Computed values

* sapphire (Al$_{2}$O$_{3}$), Al self-interstitial, charge -2, spin 1/2, about C3 symmetry, nucleus: Al with 6 O at 2.00 to 2.14 Å, 2.41 Å from the atom with the most spin: r²SCAN on HSE06 geometries (remark: the state is in doubt; the isotropic part lacks core polarization) isotropic hyperfine parameter a for ²⁷Al 45.9 MHz, ²⁷Al anisotropic hyperfine constant b (A∥ = a + 2b) 1.72 MHz